MgBr2 (P-3m1), on the r2SCAN+rVV10 structure / AFQMC / cohesive energy 3.23 eV per atom [observed: cohesive energy 214 kcal/mol (298 K)]